First-principles data

PBEsol run on monoclinic PtI3 (C2/c, monoclinic), iridium substituting for platinum (IrPt) (6-fold site), on 1 of 8 sublattice sites finished: theoretical widest DOS gap near the Fermi level EF = 0.323 eV, theoretical E_LUMO − E_HOMO = 0.000 eV